DFT results

PBEsol run on WRu3O8 (R-3) finished: lattice constant a = 6.835 Å, lattice constant c = 8.525 Å
PBEsol run on ordered In0.5Ga1.5O3 (R3), aluminum incorporated on the gallium sublattice (Al_Ga) (site 3 of 3), sublattice concentration 1/12 finished: lattice constant a = 5.125 Å, lattice constant c = 13.65 Å, mean distance from the doped site to its 6 nearest neighbours = 1.959 Å, change in volume per atom = -0.786 %
PBE run on ordered In0.8Al0.2P0.2As0.8 (Cm) finished: lattice constant a = 7.386 Å, lattice constant b = 4.297 Å, lattice constant c = 17.66 Å, density = 4.886 g/cm³, mean distance to the nearest neighbour = 2.588 Å, mean distance from Al to its 4 nearest neighbours = 2.550 Å
PBE run on CoNiAl2 (P2/m), Cu substituting for Ni, 12.5% Cu finished: lattice constant a = 4.219 Å, lattice constant b = 2.719 Å, lattice constant c = 4.722 Å, mean distance from the doped site to its 12 nearest neighbours = 2.632 Å, change in volume per atom = 0.454 %
PBE+D3(BJ) run on PtTe2 (C2/m) finished: lattice constant a = 7.013 Å, lattice constant b = 4.051 Å, lattice constant c = 5.091 Å, density = 10.34 g/cm³, mean distance to the nearest neighbour = 2.704 Å, mean distance from Pt to its 6 nearest neighbours = 2.705 Å; vs measured: PtTe2 (CdI2 type, P-3m1): density 9.8 g/cm³ (single crystal, slightly Pt-deficient, trace S, hydrostatic weighing)
PBEsol run on IrPtO4 (Cmmm) finished: lattice constant a = 6.348 Å, lattice constant b = 6.385 Å, lattice constant c = 3.187 Å
rVV10 run on Al2B12CN13 (P1), well-separated dopants finished: lattice constant a = 8.500 Å, lattice constant b = 8.593 Å, lattice constant c = 8.602 Å, shortest distance between the two C atoms = 3.862 Å
PBE run on ZnSiO3 (Imm2) finished: lattice constant a = 2.775 Å, lattice constant b = 11.02 Å, lattice constant c = 5.923 Å
PBEsol run on ordered MgS0.5Se0.5 (P-4m2) finished: lattice constant a = 4.098 Å, lattice constant c = 5.783 Å, density = 2.730 g/cm³, mean distance to the nearest neighbour = 2.486 Å, mean distance from S to its 4 nearest neighbours = 2.464 Å
PBE run on galena (PbS) (Fm-3m), Se substituting for S, 1 in 16 finished: lattice constant a = 6.022 Å, mean distance from the doped site to its 6 nearest neighbours = 3.057 Å, change in volume per atom = 0.699 %
LDA run on ordered InP0.5As0.5 (P3m1) finished: lattice constant a = 4.189 Å, lattice constant c = 20.56 Å
PBE run on HfGeO4 (Cmmm), bismuth incorporated on the germanium sublattice (Bi_Ge), sublattice concentration 1/4 finished: lattice constant a = 6.733 Å, lattice constant b = 6.757 Å, lattice constant c = 3.150 Å, mean distance from the doped site to its 6 nearest neighbours = 2.224 Å, change in volume per atom = 6.032 %
PBEsol run on MnSe (R-3m) finished: lattice constant a = 3.751 Å, lattice constant c = 9.147 Å
PBEsol run on LiH (R-3m), manganese incorporated on the lithium sublattice (Mn_Li), doped at 1 in 16, biaxially strained by -2.4% in the (111) plane finished: lattice constant a = 2.747 Å, lattice constant c = 6.897 Å, mean distance from the doped site to its 6 nearest neighbours = 1.721 Å, change in volume per atom = -1.069 %
PBE+D3(BJ) run on TbLaTe6 (Amm2) (remark: not the ground state) finished: lattice constant a = 4.323 Å, lattice constant b = 4.348 Å, lattice constant c = 25.66 Å, density = 7.324 g/cm³, mean distance to the nearest neighbour = 3.129 Å, mean spacing of the layers = 12.83 Å
rev-vdW-DF2 run on FeNbO2Se2 (P2/m) finished: lattice constant a = 5.410 Å, lattice constant b = 3.160 Å, lattice constant c = 5.701 Å, density = 5.785 g/cm³, mean distance to the nearest neighbour = 2.159 Å, β of the conventional cell = 94.13 °